Calculated properties

compound & system & method & remark & max. F restoring force [eV/Å] & upward displacement of the F atom at maximum force [Å] & off-normal flight angle at the point of F escape [deg] & kinetic energy of F parallel to the surface at the moment of escape [eV] & kinetic energy in the slab upon escape of the fluorine atom [eV] & Δr$_{max}$ of the slab atoms as the ejected F comes clear [Å] \\
\hline
initially bare cubic TaN(100), then modified (N replaced by 3 F: 5.2 per nm²) & recoil ejection of F from the surface, kick along the outward normal to the F atom, which has 2 F-Ta bonds to the surface and is outermost, 0.77 nm² cell at 0 K, one trajectory after a recoil of 6.396 eV & r²SCAN molecular dynamics & the fragment may still share charge with the slab where its flight was stopped & 2.70 & 0.63 & 8 & 0.03 & 0.15 & 0.23 \\
single-layer MoS$_{2}$ loaded with 2.9 nm⁻² of added F & recoil ejection of F from the surface, single trajectory, topmost F bonded to 1 surface Mo atom and given 5.591 eV of kinetic energy along the outward normal, 1.40 nm² supercell, T = 0 K & r²SCAN molecular dynamics & - & 3.35 & 0.53 & 27 & 0.22 & 0.53 & 0.47 \\
α-cristobalite SiO2(101) with 4.9 single silanols per nm², then modified (added HF: 0.6 per nm²) & recoil ejection of F from the surface, kick along the outward normal to the F atom, which has 1 F-Si bond to the surface and lies 1.62 Å below the highest atom, 1.63 nm² cell at 0 K, one trajectory after a recoil of 8.628 eV & r²SCAN molecular dynamics & - & 4.50 & 0.45 & 10 & 0.03 & 0.52 & 1.41 \\
TiN(111), with a full layer of F in the places of the next N & recoil ejection of F from the surface, single trajectory, F bonded to 3 Ti atoms of the slab and 0.02 Å lower than the highest atom, given 7.286 eV of kinetic energy along the outward normal, 0.93 nm² supercell, T = 0 K & r²SCAN molecular dynamics & - & 3.14 & 0.80 & 1 & 0.00 & 0.18 & 0.25 \\
fluorinated (-111) surface of monoclinic HfO$_{2}$ with 18.3 fluorine atoms per square nanometer & recoil ejection of F from the surface, single trajectory, topmost F bonded to 1 surface Hf atom and given 7.656 eV of kinetic energy along the outward normal, 1.31 nm² supercell, T = 0 K & r²SCAN molecular dynamics & - & 4.03 & 0.62 & 13 & 0.06 & 0.14 & 0.24 \\